Computed values

lead iron tantalate (P4/mmm)
functional: PBEsol
remark: not the ground state
reflectance at 589 nm: 24.06 %
refractive index at 589 nm: 2.887
extinction coefficient at 589 nm: 0.312
refractive index at 193 nm: 1.981
extinction coefficient at 193 nm: 1.953

TiAsS4 (P2/m)
functional: r2SCAN+D3(BJ)
reflectance at 589 nm: 27.54 %
refractive index at 589 nm: 2.574
extinction coefficient at 589 nm: 1.198
refractive index at 193 nm: 1.619
extinction coefficient at 193 nm: 2.771